Computed values

* Fe₂RhCo₂NiGa₂ (P4̄m2, tetragonal): r2SCAN meta-GGA elastic stiffness c13 158.6 GPa, elastic stiffness c33 256.2 GPa, elastic stiffness c44 135.6 GPa, maximum spin magnetic moment on a single atom 3.214 Bohr magnetons, isotropic Poisson ratio (VRH) 0.297, polycrystalline P-wave velocity 5.871 km s⁻¹
* Cs₅CoSeO₂ (P4/mmm, tetragonal): DD-r²SCANH calculated electronic band gap 2.39 eV
* Pd₂CoSn₄ (C2/m, monoclinic), (001) plane strained biaxially by -3%: r2SCAN meta-GGA V/N 19.6 Å3/atom
* Ga2Si2O7 (C2/m), -3.6% uniaxial strain along [001], other dimensions held: GGA-PBEsol hole eff. mass (directional harmonic avg.) 1.478 mₑ, strain energy E_s 15.14 meV atom⁻¹, uniaxial stress (tension positive) -12.37 GPa